First-principles data

CuNiZn2 in P4/mmm; DFT-PBEsol; product of resistivity and electron mean free path in the ab plane 7.329 10⁻¹⁶ Ω m²; ρ0 × λ (∥ c) 6.772 10⁻¹⁶ Ω m²
Nb2WPt in Immm; DFT-r2SCAN; cell volume per atom 16.8 Å³ per atom
TiRu2PtAl2 in Cmmm; DFT-r2SCAN; cell volume per atom 13.9 Å³ per atom
RhB in I41md; rev-vdW-DF2; DOS within ~0.2 eV of EF 0.354 states/eV per atom; average Fermi velocity 3.118 10⁵ m/s
HfS2 in R-3m, at 1.5 GPa; rev-vdW-DF2; lowest zone-centre optic mode frequency (negative when imaginary) 146.0 1/cm
Rb2HgTe in Fm-3m; DFT-r2SCAN; cell volume per atom 40.1 Å³ per atom
Nb2MoRu in P4/mmm; DFT-r2SCAN; cell volume per atom 16.2 Å³ per atom
ScGaAl2N4 in Cmmm, +1.2% axial strain in the [100] direction; DFT-HSE06; calculated Eg^dir 3.544 eV
ilmenite CdSnO3 in R-3, -0.75% uniaxial strain along [11-20]; DFT-HSE06; calculated Eg^dir 2.907 eV; strain-induced change in total energy 0.410 meV/atom; stress along the uniaxial loading direction (positive for tension) -1.344 GPa [experiment: unstrained CdSnO3 (ilmenite, R-3): band gap = 3.07 eV]
MgHg3Se4 in P-43m; MGGAC; hole effective mass mh* harmonically averaged over directions 0.273 mₑ
Cd2Pb2P3Sb in C2; DFT-HSE06; cell volume per atom 29.1 Å³ per atom
LaGd3Y4Bi4 in C2/m; DFT-PBEsol; crystallographic density Dx 8.695 g/cm3; avg. NN distance rNN 3.139 Å; unit-cell parameter a 6.287 Å; length of lattice vector b 17.42 Å; cell parameter along the c axis 6.287 Å; conventional unit-cell parameter β 90.71 deg
Nb5Cr in Cmmm; DFT-r2SCAN; longest Cr bond length in the first coordination shell 2.857 Å
PbSi7C8 in P-4m2; PET-OMAD-S+D3(BJ) (machine-learned potential); lowest zone-centre optic mode frequency (negative when imaginary) 87.95 1/cm; mean phonon thermal conductivity κph at a temperature of 300 K 127.3 W/mK; basal-plane (⊥ c) lattice thermal conductivity at room temperature 179.8 W/mK; κL along the c axis at room temperature 22.29 W/mK; mean κ_lat of the monoisotopic crystal at room temperature 142.1 W/mK
Ba3BrCl5 in Amm2; optB88-vdW; ΔHf -2.85 eV per atom
InGaSe2 in P21/m; HLE16 (remark: doubtful); average high-frequency dielectric constant 6.304; polarization-averaged long-wavelength refractive index 2.511
Rb2ZrCl6 in R-3; rVV10 (remark: without LO-TO splitting); ω_max(Γ) 322 1/cm
TaRh2Al in P4/mmm; DFT-PBEsol; cell volume per atom 14.2 Å³ per atom
BaPd2Al3 in P6/mmm; PET-OMAD-S (machine-learned potential); K0 85 GPa
Mg4O3F2 in C2/m; DFT-r2SCAN; avg. NN distance at the Mg site (6 neighbors) 2.075 Å
Ru3Zn in P4/mmm, on the lattice of Co3Zn; PBEsol+DMFT; highest long-lived on-site d-electron moment in the paramagnetic (PM) phase 0.132 Bohr magnetons; largest instantaneous d-shell magnetic moment 1.551 Bohr magnetons; quasiparticle mass enhancement 1/Z 1.189
LaNi4Ag in F-43m; PBEsol+U; cell volume per atom 14.3 Å³ per atom
VNi in P21/m, -0.8% axial strain in the [010] direction; DFT-HSE06; lowest zone-centre optic mode frequency (negative when imaginary) 128.5 1/cm
TaRh2Zn in Pmmm; rev-vdW-DF2; DOS within ~0.2 eV of EF 0.517 states/eV per atom; average Fermi velocity 4.693 10⁵ m/s